With r2SCAN, we obtain for Co3H [#164] a net magnetic moment of 0.00 μB/atom.
Calculations on Rh8Zn5Te5 [#87] with r2SCAN yield a net magnetic moment of 0.00 μB/atom.
Calculations on Sr2PuRuO6 [#87] with r2SCAN yield a net magnetic moment of 0.00 μB/atom.
Calculations on Al2WO6 [#136] with PBE yield a net magnetic moment of 0.00 μB/atom.
With r2SCAN, we obtain for sodium lutetium fluoride [#123] a net magnetic moment of 0.00 μB/atom.
Calculations on NdSbTe [#129] with r²SCAN+rVV10 (remark: 4f moments left out) yield a net magnetic moment of 0.00 μB/atom.
With r2SCAN, we obtain for Fe2(NH3)2S3 [#155] a net magnetic moment of 0.00 μB/atom.
Calculations on Y3SBr7 [#156] with r²SCAN+rVV10 yield a net magnetic moment of 0.00 μB/atom.
Calculations on TiMo2B6 [R-3m] with r2SCAN yield a net magnetic moment of 0.00 μB/atom.
Calculations on ordered Sr0.6Ca0.4Si [#63] with r2SCAN yield a net magnetic moment of 0.00 μB/atom.
With r²SCAN+U+rVV10, we obtain for WNCl2 [#63] a net magnetic moment of 0.00 μB/atom.
With r2SCAN, we obtain for Be2MnO3 [#36] a net magnetic moment of 0.00 μB/atom.